{"formula": "AgNbO₃/NaNbO₃ interface on a (001) SrTiO₃ substrate", "xc": "a dielectric-dependent hybrid + spin-orbit coupling", "hole barrier from AgNbO₃ into NaNbO₃ [eV]": 1.01, "theoretical bandgap of AgNbO₃ [eV]": 2.18, "theoretical bandgap of NaNbO₃ [eV]": 3.48}
{"formula": "MgCl₂(0001)/InSe(0001) (P-6m2), fit 2", "xc": "r2SCAN+rVV10", "work of separation [J/m²]": 0.175, "smallest cross-interface atomic separation [Å]": 3.54, "interface dipole [eV]": -0.0388}
{"formula": "Mo(111)/BaF₂(111)", "xc": "r2SCAN+rVV10", "smallest cross-interface atomic separation [Å]": 2.13, "interface dipole [eV]": 1.51}
{"formula": "LiI(100)/ErNiSb(110)", "xc": "r2SCAN+rVV10", "work of separation [J/m²]": 0.888, "smallest cross-interface atomic separation [Å]": 2.64, "interface dipole [eV]": -1.58}
{"formula": "Fm-3m PbF2(110) on F-43m ZnTe(110)", "xc": "r2SCAN+rVV10 with HSE06 band edges", "hole barrier from PbF₂ into ZnTe [eV]": -3.08, "electron barrier from ZnTe into PbF₂ [eV]": 0.318}
{"formula": "amorphous ScYO₃/4H-SiC interface", "xc": "r2SCAN with hybrid band edges", "remark": "a learned potential made the glass; this method failed a lab check: barrier for electrons", "conduction-edge offset (barrier for electrons) [eV]": 0.345}
{"formula": "P6422 TaSi2(0001) on P42/ncm AuI(001)", "xc": "r2SCAN+rVV10 with HSE06 band edges", "remark": "this method failed a lab check: a barrier's change between two metals on one substrate", "n-type barrier height [eV]": 1.54, "p-type barrier height [eV]": 0.564}
{"formula": "Ti14Sn2O3", "sg": "C2/m", "xc": "r²SCAN", "magnetic moment [Bohr magnetons per atom]": 0.0}
{"formula": "NaH(100)/Sr₄As₂O(001)", "xc": "r2SCAN+rVV10", "work of separation [J/m²]": 0.382, "smallest cross-interface atomic separation [Å]": 2.64, "interface dipole [eV]": -0.222}
{"formula": "Sr₂CaCd₂Sb₂F₄", "sg": "I4/mmm, No. 139", "xc": "HSE", "theoretical minimum vertical gap between the valence and conduction bands [eV]": 1.78, "theoretical SOC-corrected band gap [eV]": 1.44}
{"formula": "CaF₂(111)/Si(111) interface, fit 3", "xc": "r2SCAN+rVV10 with HSE06 band edges", "hole barrier from CaF₂ into Si [eV]": -5.86, "electron barrier from Si into CaF₂ [eV]": 2.52, "measured": "the interface of Si with CaF2: conduction band offset 2.3 eV (CaF2's edge is the higher, film, (111) face, XPS)"}
{"formula": "KF(100)/MgSc₂S₄(110), fit 2", "xc": "r2SCAN+rVV10", "work of separation [J/m²]": 0.557, "smallest cross-interface atomic separation [Å]": 2.01, "interface dipole [eV]": -1.57}